Calculated properties

With HSE06, we obtain for La on Ca's site next to O on F's site in CaF2 (Fm-3m) (remark: the host may rearrange around La_Ca–O_F(-2)) a transition level above valence band (0/-2) of 9.27 eV and a transition level below conduction band (0/-2) of 0.18 eV.